First-principles data

Crystal, Space group, Method, Atomic volume [Å3/atom]
KCaZrNbO6, "F-43m, No. 216", MACE-MPA-0 (machine-learned potential), 13.9
GaBSb2, "R3m, No. 160", vdW-DF-C09, 23.5